First-principles data

Q: What does r2SCAN give for BaCa4Au4 (P4_2/n)?
A: The DOS at the Fermi level is 0.73 per eV per atom.

Task: estimate the r2SCAN result for Sr3Ni2As3 (Cmcm).
Answer: DOS at the Fermi level 0.33 per eV per atom

Q: What does r2SCAN give for EuAgTiO4 (Pbcm)?
A: The DOS at the Fermi level is 0.044 per eV per atom.

Task: estimate the r2SCAN result for Sc4Ta2In3N3 (C2/c).
Answer: DOS at the Fermi level 0.25 per eV per atom

Task: estimate the r2SCAN result for Mo3Cr3B4 (Amm2).
Answer: DOS at the Fermi level 0.50 per eV per atom

Q: What does r2SCAN give for PuRuB4 (Cmmm)?
A: The DOS at the Fermi level is 0.34 per eV per atom.

Q: What does r2SCAN give for TaRu2Au (P4/mmm)?
A: The DOS at the Fermi level is 0.51 per eV per atom.

Task: estimate the r2SCAN result for IrPtB (P2_1/m).
Answer: DOS at the Fermi level 0.40 per eV per atom